{"formula": "rock-salt VN", "sg": "Fm-3m", "xc": "MS2", "spin moment of vanadium [μ_B]": 1.08}